binary-encounter-Bethe (BEB) theory on Hartree-Fock orbitals with an ωB97M-V threshold run on gaseous InH(NH3), name: amminehydridoindium (remark: not checked against measurements) finished: maximum total electron ionization cross section σ_max = 8.47 Å², electron energy at which the ionization cross section peaks = 64 eV
binary-encounter-Bethe (BEB) theory on Hartree-Fock orbitals with an ωB97M-V threshold run on gaseous MnMe(CO)4, name: tetracarbonyl(methyl)manganese (remark: not checked against measurements; Hartree-Fock's electronic state may differ from DFT's) finished: maximum total electron ionization cross section σ_max = 16.2 Å², electron energy at which the ionization cross section peaks = 96 eV
binary-encounter-Bethe (BEB) theory on Hartree-Fock orbitals with an ωB97M-V threshold run on gaseous Ti(NH3), name: amminetitanium (remark: not checked against measurements; Hartree-Fock's electronic state may differ from DFT's) finished: maximum total electron ionization cross section σ_max = 9.79 Å², electron energy at which the ionization cross section peaks = 40 eV
binary-encounter-Bethe (BEB) theory on Hartree-Fock orbitals with an ωB97M-V threshold run on gaseous Hf(MeCp)2Me(OMe), name: methoxo(methyl)bis(methylcyclopentadienyl)hafnium (remark: not checked against measurements; Hartree-Fock's electronic state may differ from DFT's) finished: maximum total electron ionization cross section σ_max = 37.8 Å², electron energy at which the ionization cross section peaks = 75 eV
binary-encounter-Bethe (BEB) theory on Hartree-Fock orbitals with an ωB97M-V threshold run on gaseous ZrF(OH), name: fluoro(hydroxo)zirconium (remark: not checked against measurements; its ionization threshold is unsure; Hartree-Fock's electronic state may differ from DFT's; a ground state's spin is unsure) finished: maximum total electron ionization cross section σ_max = 7.47 Å², electron energy at which the ionization cross section peaks = 81 eV
binary-encounter-Bethe (BEB) theory on Hartree-Fock orbitals with an ωB97M-V threshold run on gaseous TaOBr2, name: dibromooxotantalum (remark: not checked against measurements; Hartree-Fock's electronic state may differ from DFT's) finished: maximum total electron ionization cross section σ_max = 12.5 Å², electron energy at which the ionization cross section peaks = 70 eV
binary-encounter-Bethe (BEB) theory on Hartree-Fock orbitals with an ωB97M-V threshold run on gaseous Zr(SH)2, name: bis(sulfanyl)zirconium (remark: not checked against measurements; Hartree-Fock's electronic state may differ from DFT's; a ground state's spin is unsure) finished: maximum total electron ionization cross section σ_max = 13.5 Å², electron energy at which the ionization cross section peaks = 58 eV
binary-encounter-Bethe (BEB) theory on Hartree-Fock orbitals with an ωB97M-V threshold run on gaseous WCl5(OMe2), name: pentachloro(dimethyl ether)tungsten (remark: not checked against measurements; its ionization threshold is unsure; Hartree-Fock's electronic state may differ from DFT's) finished: maximum total electron ionization cross section σ_max = 25.7 Å², electron energy at which the ionization cross section peaks = 76 eV
binary-encounter-Bethe (BEB) theory on Hartree-Fock orbitals with an ωB97M-V threshold run on gaseous Zr(SiH3)(OMe)3, name: trimethoxo(silyl)zirconium (remark: not checked against measurements; Hartree-Fock's electronic state may differ from DFT's) finished: maximum total electron ionization cross section σ_max = 21.1 Å², electron energy at which the ionization cross section peaks = 78 eV
binary-encounter-Bethe (BEB) theory on Hartree-Fock orbitals with an ωB97M-V threshold run on gaseous HfCl(NMe2), name: chloro(dimethylamido)hafnium (remark: not checked against measurements; Hartree-Fock's electronic state may differ from DFT's; the spin-orbit correction may lower a closed shell slightly too much) finished: maximum total electron ionization cross section σ_max = 15.8 Å², electron energy at which the ionization cross section peaks = 68 eV
binary-encounter-Bethe (BEB) theory on Hartree-Fock orbitals with an ωB97M-V threshold run on gaseous Mo(EtCp)(CO)2(NO), name: dicarbonyl(ethylcyclopentadienyl)(nitrosyl)molybdenum (remark: not checked against measurements; its ionization threshold is unsure; Hartree-Fock's electronic state may differ from DFT's) finished: maximum total electron ionization cross section σ_max = 28.2 Å², electron energy at which the ionization cross section peaks = 81 eV
binary-encounter-Bethe (BEB) theory on Hartree-Fock orbitals with an ωB97M-V threshold run on gaseous CoCl2, name: cobalt dichloride (remark: not checked against measurements; Hartree-Fock's electronic state may differ from DFT's) finished: maximum total electron ionization cross section σ_max = 9.03 Å², electron energy at which the ionization cross section peaks = 74 eV
binary-encounter-Bethe (BEB) theory on Hartree-Fock orbitals with an ωB97M-V threshold run on gaseous Ir(OH)3, name: trihydroxoiridium (remark: not checked against measurements; Hartree-Fock's electronic state may differ from DFT's) finished: maximum total electron ionization cross section σ_max = 10.6 Å², electron energy at which the ionization cross section peaks = 90 eV
binary-encounter-Bethe (BEB) theory on Hartree-Fock orbitals with an ωB97M-V threshold run on gaseous NiCl2(OMe2), name: dichloro(dimethyl ether)nickel (remark: not checked against measurements; Hartree-Fock's electronic state may differ from DFT's) finished: maximum total electron ionization cross section σ_max = 15.4 Å², electron energy at which the ionization cross section peaks = 80 eV
binary-encounter-Bethe (BEB) theory on Hartree-Fock orbitals with an ωB97M-V threshold run on gaseous BCl2(NEtMe), name: dichloro(ethylmethylamino)borane (remark: not checked against measurements) finished: maximum total electron ionization cross section σ_max = 17.4 Å², electron energy at which the ionization cross section peaks = 76 eV
binary-encounter-Bethe (BEB) theory on Hartree-Fock orbitals with an ωB97M-V threshold run on gaseous AcOEt, name: ethyl acetate finished: maximum total electron ionization cross section σ_max = 12.1 Å²
binary-encounter-Bethe (BEB) theory on Hartree-Fock orbitals with an ωB97M-V threshold run on gaseous In(iPr-fmd)2, name: bis(N,N'-diisopropylformamidinato)indium (remark: not checked against measurements) finished: maximum total electron ionization cross section σ_max = 47.2 Å², electron energy at which the ionization cross section peaks = 77 eV
binary-encounter-Bethe (BEB) theory on Hartree-Fock orbitals with an ωB97M-V threshold run on gaseous OsS, name: osmium monosulfide (remark: not checked against measurements; Hartree-Fock's electronic state may differ from DFT's) finished: maximum total electron ionization cross section σ_max = 9.60 Å², electron energy at which the ionization cross section peaks = 60 eV
binary-encounter-Bethe (BEB) theory on Hartree-Fock orbitals with an ωB97M-V threshold run on gaseous Zn(CF3), name: (trifluoromethyl)zinc (remark: not checked against measurements) finished: maximum total electron ionization cross section σ_max = 7.17 Å², electron energy at which the ionization cross section peaks = 112 eV
binary-encounter-Bethe (BEB) theory on Hartree-Fock orbitals with an ωB97M-V threshold run on gaseous NbO(OH), name: hydroxooxoniobium (remark: not checked against measurements; Hartree-Fock's electronic state may differ from DFT's) finished: maximum total electron ionization cross section σ_max = 7.84 Å², electron energy at which the ionization cross section peaks = 82 eV
binary-encounter-Bethe (BEB) theory on Hartree-Fock orbitals with an ωB97M-V threshold run on gaseous SiHEt3, name: triethylsilane (remark: not checked against measurements) finished: maximum total electron ionization cross section σ_max = 20.4 Å², electron energy at which the ionization cross section peaks = 72 eV
binary-encounter-Bethe (BEB) theory on Hartree-Fock orbitals with an ωB97M-V threshold run on gaseous InMe(Me-amd), name: (N,N'-dimethylacetamidinato)(methyl)indium (remark: not checked against measurements) finished: maximum total electron ionization cross section σ_max = 21.2 Å², electron energy at which the ionization cross section peaks = 76 eV
binary-encounter-Bethe (BEB) theory on Hartree-Fock orbitals with an ωB97M-V threshold run on gaseous WSF, name: fluorosulfidotungsten (remark: not checked against measurements; Hartree-Fock's electronic state may differ from DFT's) finished: maximum total electron ionization cross section σ_max = 9.10 Å², electron energy at which the ionization cross section peaks = 72 eV
binary-encounter-Bethe (BEB) theory on Hartree-Fock orbitals with an ωB97M-V threshold run on gaseous FeH2(CO)4, name: tetracarbonyldihydridoiron (remark: not checked against measurements; Hartree-Fock's electronic state may differ from DFT's) finished: maximum total electron ionization cross section σ_max = 13.6 Å², electron energy at which the ionization cross section peaks = 100 eV